compound & symmetry & system & method & remark & result \\
\hline
monoclinic Cd$_{2}$Fe$_{3}$O$_{8}$ & No. 5 & - & r2SCAN & - & Curie–Weiss temperature -380 K \\
polar orthorhombic hafnium(IV) oxide & No. 29 & Hf-site Ta (Ta$_{\mathrm{Hf}}$), in the growth that favours it most & r2SCAN with HSE06 band edges & further charges may be stable & E$_{form}$ at the VBM (q = +1) -3.80 eV; E$_{form}$ at the VBM (q = 0) 0.90 eV; E$_{form}$ at the VBM (q = -1) 5.91 eV; E$_{form}$ at the VBM (q = -2) 11.17 eV; E$_{form}$ at the VBM (q = -3) 16.33 eV \\